First-principles data

When paraelectric lithium tantalate (+6.75% shear strain between [0001] and [1-100]) is calculated with evGW0@r²SCAN, the theoretical direct gap E$_g$,dir is 4.873 eV. As measured, unstrained LiTaO3 (R3c) has a smallest direct gap of 4.9 eV (298 K).
We ran GW (G₀W₀@r²SCAN) on BiAsSe3 (space group P21/m) and found that its theoretical band gap E$_g$ is 0.89 eV.
We ran HSE06 on cubic Ru$_5$Rh$_3$ intermetallic (space group Im-3m, cubic) (on the lattice of Ru5Co3) and found that its theoretical band gap E$_g$ is 0.00 eV.
We ran SevenNet-0 (machine-learned potential) on rhombohedral Sc$_4$AgNi$_2$Zn intermetallic (space group R-3m, rhombohedral) and found that its V/N is 17.6 Å³ per atom.
When tetragonal lanthanum yttrium aluminum oxide La$_2$YAlO$_6$ (space group I4/m, tetragonal) is calculated with r²SCAN, the ρ is 6.281 g cm⁻³, the mean distance to the closest neighbouring atom is 2.050 Å, the cell length a is 5.670 Å, the c lattice constant is 8.055 Å and the mean bond length between the Y site and its 6 nearest neighbours is 2.199 Å.
When monoclinic C$_5$H$_8$Te$_3$ (space group C2/c, monoclinic) (at 2 GPa) is calculated with HSE06+D3, the theoretical band gap E$_g$ is 1.32 eV.
We ran r²SCAN on hexagonal ytterbium platinum boride YbPt$_3$B$_2$ (space group P6/mmm, hexagonal) and found that its ρ is 15.66 g cm⁻³ and its cell length a is 5.399 Å.
We ran r²SCAN on trigonal Ni$_2$Au$_4$Cu$_3$Sn$_3$ intermetallic (space group P3m1, trigonal) and found that its ρ is 11.91 g cm⁻³, its mean distance to the closest neighbouring atom is 2.593 Å, its cell length a is 4.208 Å, its c lattice constant is 13.20 Å and its mean distance between the Au site and its first-shell neighbors is 3.075 Å.
We ran MACE-MPA-0 (machine-learned potential) on Ni5Sn (space group C2/m) (remark: without LO-TO splitting) and found that its highest phonon wavenumber at q = 0 (without LO–TO splitting) is 264 1/cm.
We ran SCAN on SrScFe4Ge4 (space group C2/m) and found that its net magnetization is 0.88 μ_B/atom.
When orthorhombic cobalt palladium zirconium silicide CoPdZrSi$_2$ (space group F222, orthorhombic) (F222 order) is calculated with HSE06 (remark: doubtful: it includes the strain energy of another functional's geometry), the relative energy vs. I-4m2 ordering is -31.55 meV per atom.
When C28H16N2 (space group C2/c) is calculated with r²SCAN+D3(BJ) (remark: doubtful: the cell isn't fully relaxed; without LO-TO splitting), the highest phonon wavenumber at q = 0 (without LO–TO splitting) is 3214 1/cm.
We ran r²SCAN on trigonal lithium silver fluoride Li$_2$AgF$_3$ (space group P-3m1, trigonal) and found that its onset of the high-absorption region (α ≥ 10/μm) is 4.281 eV, its reflectance (589 nm) is 7.136 %, its optical constant n at 589 nm is 1.729, its imaginary refractive index (589 nm) is 0.000, its optical constant n at 193 nm is 1.594 and its imaginary refractive index (193 nm) is 0.660.
We ran GGA-PBEsol on rhombohedral cadmium zinc selenide Cd$_2$Zn$_5$Se$_7$ (space group R3m, rhombohedral) and found that its direction-averaged hole mass m$_h$ (harmonic mean) is 0.231 m_e.
We ran r²SCAN on TiMnPtZn (space group I-4m2) and found that its net magnetization is 0.00 μ_B/atom.
We ran MS-B86bl on rhombohedral zinc scandium tin oxide ZnSc$_2$SnO$_6$ (space group R3, rhombohedral) (remark: doubtful: it includes the strain energy of another functional's geometry) and found that its formation energy is -2.40 eV/atom.
We ran GGA-PBEsol on Ta4ReWMnCu (space group Pmm2) and found that its formation energy is -0.13 eV/atom.
When orthorhombic magnesium mercury beryllium telluride MgHg$_2$Be$_2$Te$_5$ (space group Imm2, orthorhombic) is calculated with SCAN (remark: doubtful: it includes the strain energy of another functional's geometry), the formation energy is -0.38 eV/atom.
We ran r²SCAN on tetragonal Zr$_8$V intermetallic (space group I4/mmm, tetragonal) (-3% biaxial strain in the (001) plane) and found that its cell length a is 10.78 Å, its c lattice constant is 3.391 Å, its ρ is 6.581 g cm⁻³, its mean distance to the closest neighbouring atom is 2.958 Å, its shortest center-to-vertex distance in the Zr coordination polyhedron is 2.884 Å and its longest Zr–neighbour distance in the first coordination sphere is 3.407 Å.
We ran r²SCAN on monoclinic cadmium zirconium oxide Cd$_2$Zr$_3$O$_8$ (space group C2/m, monoclinic) and found that its theoretical band gap E$_g$ is 3.74 eV.
We ran AK13 on MgAsP (space group C222) (+2.25% shear strain between [001] and [010]) and found that its optical transition energy (median) is 5.080 eV.
We ran r²SCAN on monoclinic MnAu$_5$ intermetallic (space group C2/m, monoclinic) and found that its ρ is 16.70 g cm⁻³, its mean distance to the closest neighbouring atom is 2.852 Å, its cell length a is 9.281 Å, its cell length b is 4.002 Å, its c lattice constant is 5.879 Å and its angle β between the conventional lattice vectors a and c is 108.8 degrees.
We ran r²SCAN on orthorhombic lead vanadium sulfide PbVS$_3$ (space group Cmc2$_1$, orthorhombic) (spins alternating (001) planes) and found that its net magnetization is 0.00 μ_B/atom.
When rhombohedral ZnCN$_2$ (zinc cyanamide) (space group R-3m, rhombohedral) is calculated with RPA@r²SCAN, the formation energy is -0.01 eV/atom.
We ran MACE-MPA-0 (machine-learned potential) on monoclinic Y$_2$Si$_2$Se$_7$ (space group C2/m, monoclinic) and found that its formation energy is -0.90 eV/atom.
When trigonal magnesium lead chloride Mg$_2$PbCl$_6$ (space group P-31m, trigonal) (+3% biaxial strain in the (0001) plane) is calculated with HSE06, the strain along the (0001) plane normal is -3.467 %.
We ran rVV10 on trigonal TiZr$_2$S$_2$Se$_4$ (space group P3m1, trigonal) (-1% biaxial strain in the (0001) plane) and found that its V/N is 23.6 Å³ per atom.
When hexagonal barium gold copper arsenide Ba$_2$AuCuAs$_2$ (space group P-6m2, hexagonal) is calculated with GGA-PBEsol, the formation energy is -0.83 eV/atom.
When monoclinic barium bismuth tantalum oxide Ba$_2$BiTaO$_6$ (space group C2/m, monoclinic) is calculated with GGA-PBEsol, the electron band mass is 0.47 m_e.
When monoclinic CrMo$_2$Nb$_3$C$_2$N$_4$ (space group Cm, monoclinic) is calculated with r²SCAN+rVV10, the V/N is 10.3 Å³ per atom.
When tetragonal mercury tantalum oxide HgTa$_2$O$_6$ (space group P4$_2$/mnm, tetragonal) (-1.5% biaxial strain in the (001) plane) is calculated with r²SCAN, the E$_{strained}$ − E$_{unstrained}$ is 4.852 meV per atom and the half-trace of the in-plane stress tensor (compression negative) is -3.805 GPa.
When orthorhombic cesium platinum telluride Cs$_2$PtTe$_2$ (space group Immm, orthorhombic) is calculated with GGA-PBEsol, the ρ is 6.434 g cm⁻³, the mean distance to the closest neighbouring atom is 3.089 Å, the cell length a is 4.037 Å, the cell length b is 8.214 Å, the c lattice constant is 11.15 Å and the mean bond length between the Pt site and its 4 nearest neighbours is 2.644 Å.